CaPd2P2 in I4/mmm, tetragonal was studied in PBE, where its density of states within about 0.2 eV of the Fermi level equals 0.375 states/eV per atom.
A sheet of Cd2PCl (+2.4% uniaxial strain in its plane, at right angles to a shortest lattice vector) was studied in PBE+D3, where its energy relative to the unstrained cell equals 2.350 meV/atom and its uniaxial stress, positive in tension equals 0.786 N/m.
Within PBEsol, ordered In0.875Ga0.125 in Cmmm, orthorhombic is found to have a density of states within about 0.2 eV of the Fermi level of 0.457 states/eV per atom.
AlTiO3 in P3m1 was studied in PBE+D3(BJ), where its lowest optical phonon at the zone centre (negative if imaginary) equals 118.9 cm⁻¹.
Within PW91, R-Nb2O5 in C2/m (-1% uniaxial strain along [100]) is found to have a mean electron effective mass of 0.71 m_e. In the lab, Nb2O5 (α) shows an electron mass of 4 m_e (oxygen-deficient, n-type, Seebeck effect).
Within Stillinger-Weber (force field), Zn3SSeTe in P3m1, trigonal (remark: without LO-TO splitting) is found to have a highest zone-center phonon frequency of 441 cm-1.
A 2D sheet of Cu2WS2Se2 (+1.6% biaxial strain in its plane) was studied in LDA (remark: doubtful), where its ionization energy equals 5.82 eV.
TiMoCN in R3m, rhombohedral was studied in r2SCAN+SOC, where its density of states within about 0.2 eV of the Fermi level equals 0.371 states/eV per atom and its mean Fermi velocity equals 5.425 10⁵ m/s.